Task: estimate the GGA-PBEsol result for Sc₂Ga₂SiO₈ in C2/m, #12.
Answer: cell volume per atom 11.5 Å3/atom

Q: What does GGA-PBE give for ordered InAs₀.₅Sb₀.₅ in P3m1, #156 (+1.5% uniaxial strain along [0001])?
A: The length of lattice vector a is 4.497 Å, the lattice constant c is 7.534 Å, the density ρ is 5.365 g/cm³, the average nearest-neighbour interatomic distance is 2.737 Å, the shortest bond length from As to its first coordination sphere is 2.700 Å and the longest center-to-vertex distance in the As coordination polyhedron is 2.734 Å.

Q: What does r²SCAN give for CsCu₄As₃ in P4/mmm, #123?
A: The D(E) averaged from about 0.2 eV below to about 0.2 eV above E_F is 0.479 states/eV per atom.

Task: estimate the r²SCAN result for ordered Mg₀.₆Zn₀.₄O in I4/mmm, #139.
Answer: calculated E_g 2.83 eV

Task: estimate the PBEsol+U result for Hf₂ZrMoO₈ in Amm2, #38.
Answer: net magnetization 0.17 μ_B/atom

Task: estimate the MS2 result for ordered Sn₀.₅Ge₀.₅ in P6₃/mmc, #194.
Answer: D(E) averaged from about 0.2 eV below to about 0.2 eV above E_F 0.531 states/eV per atom

Task: estimate the GGA-PBE result for PtCu3 in Pm-3m.
Answer: length of lattice vector a 3.728 Å, density ρ 12.36 g/cm³ and average nearest-neighbour interatomic distance 2.636 Å
In the lab, PtCu3 (Pm-3m) shows a = 3.68 Å (cP4).

Q: What does AM05 give for Ge3Si3N8 in R3 (+1.5% shear strain between [0001] and [11-20]) (remark: doubtful)?
A: The reciprocal of the direction-averaged inverse hole effective mass is 1.253 m_e.

Task: estimate the MACE-MPA-0 (machine-learned potential) result for TiTaC2 in Pmmn (+0.8% uniaxial strain along [100]).
Answer: elastic strain energy 1.051 meV atom⁻¹ and uniaxial stress σ (positive in tension) 3.954 GPa

Q: What does GGA-PBE give for PdNiGe₂ in Pmn2₁, #31?
A: The cell volume per atom is 15.4 Å3/atom.

Q: What does GW (G₀W₀@PBE) give for wurtzite aluminum nitride in P6₃mc, #186?
A: The calculated E_g is 5.65 eV.
When it is measured, the band gap is 6.28 eV (wurtzite, 300 K).

Q: What does GGA-PBEsol give for MoAg in P6̄m2, #187?
A: The E_form is 0.49 eV per atom.